Computed values

r²SCAN run on WC-type HfN finished: N(E) within ~0.2 eV of EF = 0.790 states/eV per atom, average band velocity magnitude at EF = 3.328 10⁵ m/s
revTPSS run on WCoSr2S6 (No. 225), under 8 GPa pressure (remark: doubtful) finished: N(E) within ~0.2 eV of EF = 0.330 states/eV per atom, spin polarization near the Fermi level = 51.60 %
PBE run on ZrTi4N5 (R-3m) finished: N(E) within ~0.2 eV of EF = 0.426 states/eV per atom
PBE run on AgMo5 (No. 10), +2% uniaxial deformation along [001] finished: N(E) within ~0.2 eV of EF = 0.675 states/eV per atom, strain energy per atom = 2.871 meV atom⁻¹, uniaxial normal stress (compression negative) = 2.769 GPa
rSCAN run on NbZr3C4 (No. 166) finished: N(E) within ~0.2 eV of EF = 0.249 states/eV per atom
vdW-DF-cx run on ZnAg (No. 166) finished: N(E) within ~0.2 eV of EF = 0.276 states/eV per atom
PBEsol run on γ′-GaNi3 finished: N(E) within ~0.2 eV of EF = 0.938 states/eV per atom, average band velocity magnitude at EF = 2.338 10⁵ m/s, spin polarization near the Fermi level = -40.21 %, maximum local spin moment = 0.257 Bohr magnetons
revPBE run on NiCoFe2 (No. 225) finished: N(E) within ~0.2 eV of EF = 1.441 states/eV per atom, average band velocity magnitude at EF = 2.052 10⁵ m/s, spin polarization near the Fermi level = -80.24 %, maximum local spin moment = 2.765 Bohr magnetons
PBE run on NbZrPb2O6 (No. 123), -1.5% uniaxial deformation along [110] finished: N(E) within ~0.2 eV of EF = 0.323 states/eV per atom
PBE run on Cd2K4CS2 (No. 123), under 0.5 GPa pressure finished: N(E) within ~0.2 eV of EF = 0.500 states/eV per atom
rSCAN run on Ni2GeSi (Pmn21), +2% biaxial strain in the (010) plane finished: N(E) within ~0.2 eV of EF = 0.312 states/eV per atom
LDA run on ScBN2 (Pmmn) finished: N(E) within ~0.2 eV of EF = 0.166 states/eV per atom
PBEsol run on CrHfSr2O6 (No. 123) finished: N(E) within ~0.2 eV of EF = 0.381 states/eV per atom, spin polarization near the Fermi level = 99.98 %, maximum local spin moment = 1.844 Bohr magnetons
LDA run on SnGe7 (No. 25) finished: N(E) within ~0.2 eV of EF = 0.018 states/eV per atom
PBEsol run on PbMnS3 (P63mc) (remark: doubtful) finished: N(E) within ~0.2 eV of EF = 0.194 states/eV per atom, spin polarization near the Fermi level = -16.29 %
PBE run on SnCoCuAg (No. 25), +1.5% [010]/[100] shear strain finished: N(E) within ~0.2 eV of EF = 0.459 states/eV per atom